Simulation summary

Crystal & Case & Functional & Remark & E$_a$,rev (from separately adsorbed products) [eV] \\
\hline
the reaction HF* → F* + H* on Mo(110) precovered with 7.1 F per nm² & 1.12 nm² cell & rev-vdW-DF2 & this method missed its lab check on clean surfaces' barriers; the layer rearranges into a higher form than its reference, and a lower one may exist & 1.63 \\